DFT results

Q: What does r2SCAN+rVV10//rev-vdW-DF2 give for the CH3CH(CH3)OH* → CH3CH(CH2)OH* + H* step on the (0001) facet of Ru precovered with 2.9 TMM per nm² (1.02 nm² cell, tmm: trimethylenemethane) (remark: the same calculation in rev-vdW-DF2 missed its lab check on clean surfaces' barriers)?
A: The activation energy (Ea) relative to the adsorbed reactant state is 1.05 eV and the apparent activation barrier, referenced to the gas-phase reactant is 0.65 eV.

Task: estimate the RPBE//rev-vdW-DF2 result for MoO2Cl2* dissociation to MoOCl2* + O* on B/Mo(321) with 16.2 B atoms/nm² (1.11 nm² cell) (remark: it may split as it lands; the search may have missed a lower arrangement of the layer).
Answer: activation energy (Ea) relative to the adsorbed reactant state 1.40 eV